We ran r²SCAN on Ag₂Cu₂TeO₆ (space group #12) and found that its sizes of spin moments (with spin-orbit coupling, Cu) is 0.65 μB.

We ran r2SCAN+rVV10 on Ca₃GdSb₃ (calcium gadolinium antimonide) (space group #9) and found that its sizes of spin moments (with spin-orbit coupling, Gd) is 7.05 μB.

We ran r2SCAN+U on RbSr₂PuO₅ (rubidium strontium plutonium oxide) (space group #71) and found that its sizes of spin moments (with spin-orbit coupling, Pu) is 2.57 μB.

When BiCu₂O₂(AsO₄) (space group #62) is calculated with r2SCAN+U, the sizes of spin moments (with spin-orbit coupling, Cu) is 0.69 μB.

When the Mg-Mn-Pt compound MgMn₃Pt₁₂ (space group #123) is calculated with r²SCAN, the sizes of spin moments (with spin-orbit coupling, Mn) is 4.05 μB and the net spin moment (with spin-orbit coupling) is 13.19 μB per formula unit.

When K₂WBr₆ (potassium tungsten bromide) (space group #87) is calculated with r2SCAN+U+rVV10, the sizes of spin moments (with spin-orbit coupling, W) is 1.36 μB.

We ran r²SCAN on the Hf-Co-Au compound HfCo₄Au (space group #216) and found that its sizes of spin moments (with spin-orbit coupling, Hf) is 0.36 μB, its sizes of spin moments (with spin-orbit coupling, Co) is 1.76 μB and its net spin moment (with spin-orbit coupling) is 5.94 μB per formula unit.

We ran r2SCAN+rVV10 on RbAmGeS₄ (space group #4) and found that its sizes of spin moments (with spin-orbit coupling, Am) is 5.69 μB and its net spin moment (with spin-orbit coupling) is 5.85 μB per formula unit.

When Li₂AmBr₆ (lithium americium bromide) (space group #162) is calculated with r2SCAN+rVV10, the sizes of spin moments (with spin-orbit coupling, Am) is 5.15 μB.

When Sc3Zr3FeSb2 (space group P-62m) is calculated with r²SCAN, the sizes of spin moments (with spin-orbit coupling, Fe) is 2.22 μB and the net spin moment (with spin-orbit coupling) is 3.06 μB per formula unit.

We ran r²SCAN on the V-Ru-Pt compound V₄Ru₄Pt₅ (space group #87) and found that its sizes of spin moments (with spin-orbit coupling, V) is 0.99 μB, its sizes of spin moments (with spin-orbit coupling, Ru) is 0.38 μB and its net spin moment (with spin-orbit coupling) is 2.76 μB per formula unit.

We ran r²SCAN on the Mn-Ni-Pd-Pt compound MnNiPdPt (space group #47) and found that its sizes of spin moments (with spin-orbit coupling, Mn) is 3.96 μB, its sizes of spin moments (with spin-orbit coupling, Ni) is 0.86 μB, its sizes of spin moments (with spin-orbit coupling, Pd) is 0.32 μB, its sizes of spin moments (with spin-orbit coupling, Pt) is 0.32 μB and its net spin moment (with spin-orbit coupling) is 5.36 μB per formula unit.